Calculated properties

Q: What does HSE06 give for a (0001) slab of rhombohedral La3Y2 [#166] (slab thickness = 14.6 Å)?
A: The electronic density of states near the Fermi level (within about 0.2 eV) is 0.956 states/eV per atom.

Q: What does GGA-PBEsol give for a neutral H interstitial in HgZn4S5 [I-4] (30-atom cell)?
A: The net spin magnetic moment per cell is 0.926 Bohr magnetons and the highest spin magnetic moment among all atomic sites is 0.084 Bohr magnetons.

Q: What does HSE06 give for a niobium substitutional on ruthenium in B2 TiRu (Nb doping level: 25%)?
A: The electronic density of states near the Fermi level (within about 0.4 eV) is 0.668 states/eV per atom.

Task: estimate the vdW-DF-cx result for a (010) slab of orthorhombic scandium sesquitelluride [#71] (slab thickness = 17.3 Å).
Answer: calculated direct gap Eg,dir 0.409 eV

Task: estimate the r²SCAN result for a (110) slab of tetragonal HfPt2Au [#123] (slab thickness = 4.9 Å) (remark: doubtful).
Answer: electronic density of states near the Fermi level (within about 0.2 eV) 0.349 states/eV per atom

Q: What does LDA give for a neutral selenium antisite on the molybdenum site (next to 5 Se and 1 Te) in monoclinic ordered TaMoSe3.5Te0.5 [#6] (simulation box of 24 atoms)?
A: The electronic density of states near the Fermi level (within about 0.4 eV) is 0.458 states/eV per atom.

Task: estimate the r²SCAN result for the (001) surface of Sr2AlO4 [I4/mmm] (12.4 Å film).
Answer: average nearest-neighbor distance 2.092 Å, slab thickness between the outermost nuclei 10.11 Å and shortest nearest-neighbor distance 1.893 Å

Q: What does vdW-DF-cx give for a zinc substitutional on scandium in B1 scandium monoselenide (1-in-16 replacement) (remark: doubtful: it includes the strain energy of another functional's geometry)?
A: The substitutional energy is 2.34 eV.

Task: estimate the M06-SX result for a neutral fluorine interstitial in trigonal CoPbO6At [#149] (simulation box of 27 atoms) (remark: doubtful: the moment doesn't fit the electron count, so bands are partly filled on this k-mesh).
Answer: calculated widest band gap in the vicinity of the Fermi level 1.596 eV, calculated E_gap (HOMO-LUMO) 0.000 eV, net spin magnetic moment per cell 0.750 Bohr magnetons and highest spin magnetic moment among all atomic sites 0.071 Bohr magnetons

Q: What does GAM give for orthorhombic TaVO5 [#62]?
A: The calculated widest band gap in the vicinity of the Fermi level is 2.162 eV and the calculated E_gap (HOMO-LUMO) is 2.162 eV.

Q: What does PET-OMat-S (machine-learned potential) give for trigonal RbNaTeBr6 [#149]?
A: The polycrystalline shear modulus in the Voigt-Reuss-Hill approximation is 2.86 GPa, the Young's modulus (Voigt–Reuss–Hill average) is 7.68 GPa, the elastic modulus C11 is 14.35 GPa, the elastic modulus C12 is 8.72 GPa, the elastic modulus C13 is 5.73 GPa and the elastic modulus C33 is 8.59 GPa.

Task: estimate the BEEF-vdW result for monoclinic ordered PbSi2.5Ge1.5O9 [#6] (remark: doubtful: it includes the strain energy of another functional's geometry).
Answer: mixing energy relative to PbSi4O9 and PbGe4O9 in the P-6c2 structure 22.02 meV atom⁻¹